Calculated properties

| crystal | case | theory | magnetic moment within the Ge's atomic spheres (at 92.29 fs) [μB] | magnetic moment within the Ge's atomic spheres (at 112.6 fs) [μB] | magnetic moment within the Ge's atomic spheres (at 136.05 fs) [μB] | magnetic moment within the Ge's atomic spheres (at 167.85 fs) [μB] | magnetic moment within the Ge's atomic spheres (at 199.64 fs) [μB] |
|---|---|---|---|---|---|---|---|
| bare p(2×2)-reconstructed Si0.5Ge0.5(100) surface with buckled dimers | recoil ejection of Ge from the surface, 0 K, 1.22 nm² cell, one trajectory: Ge kicked outward along the normal with 9.73 eV, 3 Ge-Ge and 1 Ge-Si bonds to the surface, 1.50 Å below the topmost atom | r²SCAN molecular dynamics | 0.45 | 0.58 | 0.67 | 0.72 | 0.75 |